According to r²SCAN, RbCa3ZnPAs2 [Pmm2] has a CBM effective mass of 0.25 m_e. According to TASK, Pb2SnZnSe4 [Pm] has a CBM effective mass of 0.54 m_e. At the r2SCAN+D3(BJ) level, potassium nitrate-III (+1% biaxial strain in the (10-10) plane, other dimensions held) shows a CBM effective mass of 2.91 m_e. According to GGA-PBEsol, BeZnCd2SeTe3 [Amm2] has a CBM effective mass of 0.10 m_e. At the TASK level, LiTaF6 (lithium hexafluorotantalate) [C2/m] (remark: doubtful) shows a CBM effective mass of 8.86 m_e. At the DFT-LDA level, LiYPtSi [F-43m] shows a CBM effective mass of 0.53 m_e. According to r²SCAN, ordered Cd0.8Mg0.2Se0.2Te0.8 [R3m] has a CBM effective mass of 0.13 m_e. At the r2SCAN+D3(BJ) level, ordered Hf0.5Zr0.5PtS4 [C2/m] (remark: doubtful) shows a CBM effective mass of 0.57 m_e. According to HSE, ordered Ga0.25Al0.25In0.5Sb [Cm] has a CBM effective mass of 0.04 m_e. At the r²SCAN level, InCdBiBr2Cl4 [C2] shows a CBM effective mass of 0.99 m_e. According to HSE, InGa5P4As2 [P3m1] has a CBM effective mass of 0.10 m_e. According to r2SCAN-L, ordered Rb0.5K0.5HCl2 [I422] has a CBM effective mass of 0.44 m_e.